Simulation summary

| Crystal | Symmetry | Theory | Result |
|---|---|---|---|
| SiO2 | C222 | r2SCAN meta-GGA | 11 component of the elastic stiffness tensor in Voigt notation 64.5 GPa; 12 component of the elastic stiffness tensor in Voigt notation 32.9 GPa; 13 component of the elastic stiffness tensor in Voigt notation -11.5 GPa; 22 component of the elastic stiffness tensor in Voigt notation 83.9 GPa; 23 component of the elastic stiffness tensor in Voigt notation -21.2 GPa; 33 component of the elastic stiffness tensor in Voigt notation 53.7 GPa |
| B₄CaMo | P6/mmm | r2SCAN meta-GGA | 11 component of the elastic stiffness tensor in Voigt notation 524 GPa; 12 component of the elastic stiffness tensor in Voigt notation 44.0 GPa; 13 component of the elastic stiffness tensor in Voigt notation 77.9 GPa; 33 component of the elastic stiffness tensor in Voigt notation 380 GPa; 44 component of the elastic stiffness tensor in Voigt notation 175 GPa |
| Ca₂RhZn₆ | P3̄m1 | r2SCAN meta-GGA | 11 component of the elastic stiffness tensor in Voigt notation 107 GPa; 12 component of the elastic stiffness tensor in Voigt notation 38.2 GPa; 13 component of the elastic stiffness tensor in Voigt notation 62.4 GPa; 33 component of the elastic stiffness tensor in Voigt notation 101 GPa; 44 component of the elastic stiffness tensor in Voigt notation 34.8 GPa; 14 component of the elastic stiffness tensor in Voigt notation 21.3 GPa |
| Sr4CaAu5 | P4/mmm | r2SCAN meta-GGA | 11 component of the elastic stiffness tensor in Voigt notation 71.3 GPa; 12 component of the elastic stiffness tensor in Voigt notation 31.7 GPa; 13 component of the elastic stiffness tensor in Voigt notation 32.1 GPa; 33 component of the elastic stiffness tensor in Voigt notation 75.6 GPa; 44 component of the elastic stiffness tensor in Voigt notation 19.4 GPa; 66 component of the elastic stiffness tensor in Voigt notation 19.5 GPa |
| CdCu₂GeS₃Se | Cm | r2SCAN meta-GGA | 11 component of the elastic stiffness tensor in Voigt notation 127 GPa; 12 component of the elastic stiffness tensor in Voigt notation 40.2 GPa; 13 component of the elastic stiffness tensor in Voigt notation 60.1 GPa; 22 component of the elastic stiffness tensor in Voigt notation 121 GPa; 23 component of the elastic stiffness tensor in Voigt notation 62.1 GPa; 33 component of the elastic stiffness tensor in Voigt notation 91.4 GPa |
| Au₃Sr₂Zn₂ | Cmcm | r2SCAN meta-GGA | 44 component of the elastic stiffness tensor in Voigt notation 13.8 GPa; 55 component of the elastic stiffness tensor in Voigt notation 40.5 GPa; 66 component of the elastic stiffness tensor in Voigt notation 11.6 GPa |
| gamma-Fe₂O₆W | - | r2SCAN+U | 11 component of the elastic stiffness tensor in Voigt notation 289 GPa; 12 component of the elastic stiffness tensor in Voigt notation 157 GPa; 13 component of the elastic stiffness tensor in Voigt notation 155 GPa; 22 component of the elastic stiffness tensor in Voigt notation 315 GPa; 23 component of the elastic stiffness tensor in Voigt notation 142 GPa; 33 component of the elastic stiffness tensor in Voigt notation 348 GPa |
| CrGe₂ | Pnma | r2SCAN meta-GGA | 11 component of the elastic stiffness tensor in Voigt notation 154 GPa; 12 component of the elastic stiffness tensor in Voigt notation 36.4 GPa; 13 component of the elastic stiffness tensor in Voigt notation 38.2 GPa; 22 component of the elastic stiffness tensor in Voigt notation 169 GPa; 23 component of the elastic stiffness tensor in Voigt notation 22.7 GPa; 33 component of the elastic stiffness tensor in Voigt notation 187 GPa |